Computed values

Crystal, Space group, System, Theory, Remark, Result
amorphous Ga2O3, -, "Ga atom (bonded to 5 O at 1.82 to 2.19 Å), defect-free, quenched sample 3", r2SCAN with semicore states, "such values missed their lab check; a learned potential made the glass; the sign means little, as η is near 1", C_Q(⁷¹Ga) 22.8 MHz
gas-phase reaction e + B(AsH3) → B⁺ + AsH3 + 2e, -, -, B2GP-PLYP-D3(BJ)//ωB97X-D3(BJ), not checked against measurements, minimum energy thermochemically required for the reaction at 0 K 8.68 eV
atomic O on the Si-terminated WSi2(112) surface (tetragonal phase), -, -, RPBE//rev-vdW-DF2, the same calculation in rev-vdW-DF2 missed its lab check; the surface itself rearranges, formation energy relative to H2O(g) and H2(g) -0.55 eV
gallium(III) nitride (GaN), P6_3mc, "Mg replacing Ga at a mixed edge–screw threading dislocation with an a+c Burgers vector, Burgers vector b = 1/3⟨11-23⟩, ξ ∥ [0001], glide plane (1-100), most stable core structure found, defect spacing of 10.4 Å along the dislocation line", dielectric-dependent r2SCAN hybrid on r2SCAN geometries, the same calculation in r2SCAN missed its lab check in Si; may not be converged with the cell's size; an atom probe ranks the edge and mixed cores the other way, "defect–dislocation binding energy for q = -1, positive for attraction 1.02 eV"
tetragonal (P42/nmc) ZrO2 doped with 6.25 at.% Ge (cation basis), -, "in-plane lattice fixed to the polar phase's (001) plane at +1% biaxial strain, most stable orientation of this phase, one Zr30Ge2O64 special quasirandom structure", r2SCAN+rVV10, "the tetragonal cell is distorted, and is tetragonal only on average", ECN(Ge) 4.0; mean bond length of germanium atoms 1.787 angstrom; ECN(Zr) 6.2; mean bond length of zirconium atoms 2.134 angstrom; ECN(O) 2.9; mean bond length of oxygen atoms 2.099 angstrom
rupture of the Ga–N bond of Ga(OH)2(H2O)-NHGa(OH)2(H2O) (a molecular model of GaN) in water on attack by HO2⁻ (whose O–O linkage stays intact), -, "3 additional explicit waters, etchant concentration 1 mol/L, via initial coordination of the entering group to the metal", ωB97M-V/SMD//B3LYP-D4, "this method missed its lab check; includes the metal's uptake of water; the metal may hold too few waters; forms with a further bridge, which can be much lower, were left out", "ΔE_elec of the reactant complex vs. separated reactants -131.2 kJ mol⁻¹; TS1 electronic energy relative to infinitely separated reactants (Ga-O bond forming, H transferring) -80.5 kJ mol⁻¹; relative electronic energy of the intermediate with the bond uncleaved and a new ligand other than water at the metal center (separated reactants = 0) -122.4 kJ mol⁻¹; relative electronic energy of TS2 (Ga-N scission, separated reactants as zero) -58.3 kJ mol⁻¹; electronic energy of the exit-channel complex relative to the separated-reactant asymptote -128.2 kJ mol⁻¹"
gallium(III) arsenide (GaAs), -, "vacancy-oxygen pair (V_Ga–O_As), charge -2, atom: Ga with 1 O at 2.00 Å and 3 As at 2.47 to 2.51 Å, 2.0 Å from the defect", HSE06 ΔSCF on r2SCAN geometries, "such values missed their lab check, which had only other elements; one k-point can split like atoms by about 0.3 eV", Ga 2p core-level binding energy shift from the defect-free crystal 0.07 eV
rutile TiO2, -, "(100) film strained 25% of the way to the lattice of IrO2, space group P42/mnm, the ideal rutile cell's axes, single domain at 0 K and fixed strain", r2SCAN+rVV10 with PBEsol's Born charges and ε∞, this method missed its lab check; functionals disagree on whether it's polar; its symmetry isn't settled; undoped rutile TiO2 comes out much too soft, out-of-plane dielectric constant between fields of ±1 MV/cm 268; P_ind normal to the film (E = 1 MV/cm) 23.67 μC cm⁻²; capacitive energy density at 1 MV/cm (E ⊥ film plane) 9.25 J/cm³
dissociative ionization of gas-phase CHClI2 by electron impact to give CHClI⁺ + I + 2e⁻, -, -, ωB97M-V//ωB97X-D3(BJ), -, minimum energy thermochemically required for the reaction at 0 K 9.81 eV
elementary step H2O* → OH* + H* on Mo(110) precovered with 2.3 cyclopentadienyl groups per nm², -, A = 1.75 nm², optB88-vdW//rev-vdW-DF2, the same calculation in rev-vdW-DF2 missed its lab check on clean surfaces' barriers; any barrier to entering the layer is left out, ETS − E(gas-phase reactant) -0.26 eV
second intermediate in the aqueous cleavage of the Si-N bond of Si(NH2)2(OH)-NHSiH3 (a cluster model of silicon nitride) by HF with acetic acid, -, "3 further explicit waters, etchant at 1 mol/L, its parts already together, associative path; at this point: adduct", ωB97M-V/SMD//B3LYP-D4, -, Si(central)–N(leaving) Wiberg index 0.80; IAO-derived charge of the silicon center 1.84 e; net atomic charge of the leaving N from IAO population analysis -1.19 e; bond order (Wiberg) of the new Si–F linkage 0.57
ZrO2/SiO2/Si(001), -, mean line of the regular O atoms inside the amorphous SiO2 on the channel's upper face in a stack, r2SCAN ΔSCF on HSE06 geometries, one small model of the interface, "O 1s core-level binding energy referenced to the Si VBM, calibrated against one measured line 532.26 eV"